{"formula": "Cs2LiLuCl6", "sg": "#225", "xc": "PBEsol, at the excited state's structure", "depth of the Ce³⁺ 5d level below the conduction band minimum [eV]": 1.50}
{"formula": "LuYO2I2", "sg": "#99", "xc": "PBEsol, at the excited state's structure", "depth of the Ce³⁺ 5d level below the conduction band minimum [eV]": 0.52}